Computed values

cubic CoGe (space group #216) / r2SCAN+rVV10 / density of states within about 0.2 eV of the Fermi energy: 0.566 states/eV per atom / average Fermi velocity: 5.368 10⁵ m/s
Ruddlesden–Popper Nb₂SrLi₂O₇ (space group #63), ε_[010] = -0.5%, uniaxial / DFT (PBEsol) / maximum distance from Nb to its first-shell neighbors: 2.097 Å / mean transverse normal strain: 0.182 %
monoclinic AlGaO₃ (space group #8) / DFT (PBEsol) / effective mass of electrons: 0.31 m_e
monoclinic Mo₃TiN₄ (space group #10) / SevenNet-l3i5 (machine-learned potential) / atomic volume: 10.1 Å3/atom